{"formula": "BeIrSbTe2", "sg": "Pca21", "xc": "r2SCAN+rVV10", "density [g/cm^3]": 8.74, "decomposition energy (negative if stable) [meV/atom]": 76, "crystal binding energy relative to isolated atoms [eV per atom]": 4.26}
{"formula": "alpha-NaVO3", "sg": "C2/c", "xc": "at 0 K, the Pockels tensor", "largest linear electro-optic coefficient at constant strain [pm/V]": 0.00, "clamped (n³r/ε)_max with ε along the field [pm/V]": 0.00, "largest product of refractive index cubed and clamped Pockels coefficient [pm/V]": 0.00}
{"formula": "LaTa3O6", "sg": "P63/mcm", "xc": "HSE06", "ΔEf [eV per atom]": -2.84}
{"formula": "Ga2Al2Hf3Sn2O16", "sg": "C2/m", "xc": "r2SCAN", "B0 [GPa]": 184}
{"formula": "ordered Cd0.5Zn0.5S", "sg": "I-42d", "xc": "r2SCAN+rVV10", "B0 [GPa]": 72}
{"formula": "La2Be2SiO7", "sg": "P-421m", "xc": "r2SCAN, quasi-harmonic to first order", "thermal expansion coefficient along the c axis at 300 K calculated with r2SCAN [10⁻⁶/K]": 5.7}
{"formula": "Si-III(532) surface", "experiment": "Si (Fd-3m): surface energy = 1.24 J/m² (single crystal, solid-vapour)", "xc": "r2SCAN", "remark": "perhaps lowered by a distortion", "specific surface energy [J/m2]": 1.25}
{"formula": "Ge3Ir2Te3", "sg": "R-3", "xc": "r2SCAN+rVV10", "volume per atom [Å3/atom]": 22.6}